First-principles data

Ca2AgIn8 (P4/mmm), neutral In vacancy (site 2 of 3), 33-atom cell
functional: DFT (LDA)
density of states within about 0.4 eV of the Fermi level: 0.446 states/eV per atom

La₂AgAl₇ (No. 115), substitutional tin impurity at the aluminum site (site 2 of 5), 1 in 28
functional: DFT-r2SCAN
density of states within about 0.4 eV of the Fermi level: 0.361 states/eV per atom

MgPd₂Cu (No. 139)
functional: DFT-HSE06
density of states within about 0.4 eV of the Fermi level: 0.178 states/eV per atom

La₄Ag₃Cu (No. 123), substitutional cadmium impurity at the silver site (8-fold site), 1 in 12
functional: EV93
density of states within about 0.4 eV of the Fermi level: 1.103 states/eV per atom